GaF3(01-12) at its fivefold site, reaction Ga(CH3)3* → Ga vacancy + Ga(CH3)3(g) at a top Ga atom (originally bonded to 5 F), 2.01 nm² cell
functional: ωB97M-V//r2SCAN+rVV10
remark: not checked against measurements; a state may be metastable
desorption energy of the etch product: 1.99 eV